Simulation summary

According to rigid-ion Morse (force field), the barium zirconium titanium oxide Ba₂ZrTiO₆ [P4mm] ((001) in-plane biaxial strain of -1.5%) (remark: doubtful) has a strain energy per atom of 6.889 meV/atom and a mean in-plane normal stress in the tension-positive convention of -5.509 GPa.

At the PBE+D3(BJ) level, CaF2 [Fm-3m] (+1% uniaxial strain along [001]) shows a strain energy per atom of 0.546 meV/atom and an axial stress under uniaxial loading (tensile positive) of 1.400 GPa.

At the SevenNet-0 (machine-learned potential) level, YAlO3 [Imma] (+1.5% uniaxial strain along [001]) shows a strain energy per atom of 2.206 meV/atom and an axial stress under uniaxial loading (tensile positive) of 4.523 GPa.

At the PBE+D2 level, Na₂HCl [R3̄m] ((0001) plane strained biaxially by +3%, remaining dimensions unchanged) shows a strain energy per atom of 5.911 meV/atom and a mean in-plane normal stress in the tension-positive convention of 1.671 GPa.

At the DFT-PBEsol level, a sheet of WMoS4 (+2% uniaxial strain in its plane, at right angles to a shortest lattice vector) shows a strain energy per atom of 4.620 meV/atom and a uniaxial stress (tension positive) of 2.654 N/m.

At the DFT-PBE level, WCrGe₂Si₂ [Amm2] ((001) in-plane biaxial strain of +3%) shows a strain energy per atom of 28.76 meV/atom and a mean in-plane normal stress in the tension-positive convention of 10.62 GPa.

At the DFT-PBE level, WRuO4 [Cmmm] (-3% biaxial strain in the (010) plane) (remark: doubtful) shows a strain energy per atom of 43.75 meV/atom.

According to revTPSS, NaLiS2 [P63/mmc] (-3% biaxial strain in the (0001) plane) has a strain energy per atom of 9.284 meV/atom and a mean in-plane normal stress in the tension-positive convention of -2.542 GPa.

At the MACE-MPA-0 (machine-learned potential) level, Zr₃CN₂ [Immm] (+2.4% [001]/[010] shear strain) shows a strain energy per atom of 3.354 meV/atom and a shear stress of 3.584 GPa.

According to SevenNet-l3i5+D3(BJ) (machine-learned potential), LuScO2Br2 [P4mm] (-3.6% biaxial strain in the (001) plane) has a strain energy per atom of 30.24 meV/atom and a mean in-plane normal stress in the tension-positive convention of -7.506 GPa.

According to DFT-PBEsol, the magnesium lead sulfide MgPbS₂ [Pmmn] (uniaxially strained by -2% along [100]) has a strain energy per atom of 2.527 meV/atom and an axial stress under uniaxial loading (tensile positive) of -1.835 GPa.

According to EAM (force field), sigma-Ta₂Al [P4₂/mnm] (uniaxially strained by -0.5% along [110]) has a strain energy per atom of 0.171 meV/atom and an axial stress under uniaxial loading (tensile positive) of -0.623 GPa.

According to DFT-PBEsol, the barium lead tin oxide BaPb₂Sn₃O₉ [P4/mmm] (uniaxially strained by +1.5% along [110]) has a strain energy per atom of 1.953 meV/atom and an axial stress under uniaxial loading (tensile positive) of 3.250 GPa.

At the DFT-PBE level, Tl2AgTiF6 [Fm-3m] (+0.5% biaxial strain in the (001) plane) shows a strain energy per atom of -0.147 meV/atom and a mean in-plane normal stress in the tension-positive convention of 0.165 GPa.

According to PET-OMAD-S (machine-learned potential), an atomically thin sheet of TiPtSe₂Te₂ (uniaxial Δa/a0 = +2%, with a the shortest lattice vector) has a strain energy per atom of 2.083 meV/atom and a uniaxial stress (tension positive) of 0.913 N/m.

At the DFT-PBEsol level, Al₂PAs [Cm] (uniaxially strained by -0.5% along [100]) shows a strain energy per atom of 0.224 meV/atom and an axial stress under uniaxial loading (tensile positive) of -0.651 GPa.